Computed values

crystal; symmetry; system; theory; computed VBM–CBM gap [eV]
NbTi₂Si₆; C222; +1.5% strain along [010], no Poisson relaxation; GGA-PBE; 0.0
Cd₅S₃Se₂; R3m; -; BLYP; 0.8